Simulation summary

Calculations on a Pt-on-Pd substitution (Pt_Pd) (site 1 of 5) in Ag5Pd7 (Pmm2) (sublattice concentration 1/21) with r2SCAN+SOC yield a DOS within ~0.4 eV of EF of 0.754 states/eV per atom.
With PET-OMat-S (machine-learned potential), we obtain for CuMnZn3Zr (R3m) an E_f of -0.14 eV/atom.